| Crystal | Symmetry | Theory | Result |
|---|---|---|---|
| C13H15ClMoO3 | P-1 | r2SCAN+rVV10 | occupation n_4d per Mo atom 4.9; molybdenum 4d band centre (filled states only, valence band top at zero) -2.47 eV; occupation n_1s per H atom 0.7; hydrogen 1s band centre (filled states only, valence band top at zero) -5.06 eV; occupation n_2p per C atom 2.8; carbon 2p band centre (filled states only, valence band top at zero) -5.18 eV |
| orthorhombic perovskite GaHoO3 | - | r2SCAN | occupation n_2p per O atom 4.9; oxygen 2p band centre (filled states only, valence band top at zero) -1.74 eV |
| Fe4Mn3O24V6 | P-1, No. 2 | r2SCAN+U | occupation n_2p per O atom 4.9; oxygen 2p band centre (filled states only, valence band top at zero) -3.61 eV |
| FeCo6Ga3 | P21/m | r2SCAN | occupation n_3d per Fe atom 6.6; DOS-weighted average of E − EF over occupied Fe 3d states -3.35 eV; occupation n_3d per Co atom 7.8; DOS-weighted average of E − EF over occupied Co 3d states -2.44 eV; occupation n_4s per Ga atom 1.1; DOS-weighted average of E − EF over occupied Ga 4s states -7.71 eV |
| Al2AuGaLa | Imm2, No. 44 | r2SCAN | occupation n_4s per Ga atom 1.1; DOS-weighted average of E − EF over occupied Ga 4s states -6.67 eV; occupation n_4p per Ga atom 2.3; DOS-weighted average of E − EF over occupied Ga 4p states -3.20 eV; occupation n_3p per Al atom 2.1; DOS-weighted average of E − EF over occupied Al 3p states -3.12 eV |
| FMoNa3O4 | Pnma, No. 62 | r2SCAN | occupation n_4d per Mo atom 3.5; molybdenum 4d band centre (filled states only, valence band top at zero) -3.11 eV; occupation n_2p per O atom 4.9; oxygen 2p band centre (filled states only, valence band top at zero) -1.37 eV; occupation n_2p per F atom 5.8; fluorine 2p band centre (filled states only, valence band top at zero) -0.90 eV |
| LaAuGa | Pnma | r2SCAN | occupation n_4s per Ga atom 1.3; DOS-weighted average of E − EF over occupied Ga 4s states -6.16 eV; occupation n_4p per Ga atom 2.3; DOS-weighted average of E − EF over occupied Ga 4p states -2.04 eV |
| ordered ScHf1.5Zr0.5N3 | C2/m, No. 12 | r2SCAN | occupation n_2p per N atom 4.2; DOS-weighted average of E − EF over occupied N 2p states -5.27 eV |